Simulation summary

Task: estimate the transition-state theory on rev-vdW-DF2//r2SCAN+rVV10 (no better than guessing on published processes) result for the initial uptake of (2,4-dimethylpentadienyl)(ethylcyclopentadienyl)ruthenium after the inhibitor acetylacetone (enol) (100 Pa; a layer with a one-molecule gap in each cell wherever it stays) on clean Ru(0001) vs. methylated amorphous SiO₂ as a proxy for SiOCH, with Si-CH₃ and OH densities of 2.8 and 1.4 nm⁻² (p_precursor = 10 Pa) (remark: this method missed its lab check on sticking probabilities; first steps on ideal surfaces, not a film's selectivity; one patch of a glass that a learned potential made; the slab may have a lower form; this approach missed its lab check on selectivity; uptake on Ru(0001) may be too high; uptake on SiOCH may be too low).
Answer: log10[uptake rate on Ru(0001) / uptake rate on SiOCH] at 250 °C 9.2 and log10[uptake rate on Ru(0001) / uptake rate on SiOCH] at 350 °C 7.6